DFT results

orthorhombic KPbBrF2 (Cmcm) / r²SCAN shifted to the HSE06 gap / threshold energy for direct absorption of 1 per micrometer 5.35 eV / calculated E_onset − E_g 0.16 eV / threshold energy for direct absorption of 10 per micrometer 5.46 eV / optical absorption coefficient for vertical transitions at a wavelength of 589 nm 0.00 per μm / ideal PCE at 0.5 μm absorber thickness (direct transitions only) 0.0 %
trigonal Fe2Ni (P-3m1) / r²SCAN / Fe-site V_zz -1.18 ×10²¹ V/m² / Fe quadrupolar asymmetry parameter η_Q 0.00 / Ni-site V_zz -2.30 ×10²¹ V/m² / Ni quadrupolar asymmetry parameter η_Q 0.00 / magnitude of the Ni quadrupole coupling constant 9.01 MHz / highest pure quadrupole resonance frequency of nickel 4.51 MHz
hexagonal SrGa2 (P6/mmm) / r²SCAN / reflectance dip wavelength 500 nm / reflectance at the dip minimum 27 %
tetragonal MoCr2Ni9 (P4/mmm) / r²SCAN / magnetic polarization J 0.54 T / electron spin polarisation at ε_F 88 %